Simulation summary

Task: estimate the r²SCAN+rVV10 result for Ag_6 cluster on the clean GaN(10-10) surface (lowest-energy structure found, unreacted with the surface) (remark: this method missed its lab check; a larger cell may hold a lower, longer shape).
Answer: energy per atom to break the cluster up completely into isolated adatoms on the surface 0.71 eV, detachment energy of one atom to an isolated adatom 0.65 eV, energy per atom relative to the bulk metal 0.76 eV, per-atom atomisation energy of the adsorbed cluster into gas-phase atoms, leaving the clean slab 2.41 eV, binding energy relative to separate adsorbed clusters of 4 and 2 atoms (positive if bound) 0.63 eV and binding energy relative to separate adsorbed clusters of 3 and 3 atoms (positive if bound) 0.79 eV